F₅MnSc (C2/c) / DFT-HSE06 / volume 14 Å³ per atom